crystal	space group	method	electronic permittivity by r2SCAN
Na3SbO3	I-43m	DFT (r2SCAN)	3.23
In3TlBr4	Amm2	DFT (r2SCAN)	6.63
BiSr3N	Pm-3m	DFT (r2SCAN)	9.27
TlK3F4	I4/mmm	DFT (r2SCAN)	2.40